{"formula": "bare Si0.5Ge0.5(100), with buckled dimers (p(2×2))", "case": "C atom (in CH3AlCl; bonded to 3 H and Al) of reacted AlMe2Cl (split into CH3AlCl (on Ge and Si) and CH3 (on Si)), coverage 0.82 per nm²", "xc": "r²SCAN ΔSCF on r²SCAN+rVV10 geometries", "remark": "not checked against measurements; one random arrangement of the alloy; other products may be lower", "core-level C 1s binding-energy shift (relative to C bonded to 3 H and Al in gaseous AlMe2Cl) [eV]": -1.03, "initial-state part of the C 1s shift (relative to C bonded to 3 H and Al in gaseous AlMe2Cl) [eV]": 0.96, "final-state (screening) part of the C 1s shift (relative to C bonded to 3 H and Al in gaseous AlMe2Cl) [eV]": -1.99}
{"formula": "clean GaAs(110) slab", "case": "C atom (bonded to O and 2 C) of intact adsorbed hexafluoroacetylacetone (enol), surface concentration Γ = 0.74 nm⁻²", "xc": "PBEsol ΔSCF on r²SCAN+rVV10 geometries", "remark": "not checked against measurements; less sure, as electrons probably drifted into a level that the hole pulls down", "core-level C 1s binding-energy shift (relative to C bonded to O and 2 C in gaseous Hhfac, 1.23, 1.43 and 1.54 Å from its heavy neighbours) [eV]": -3.18}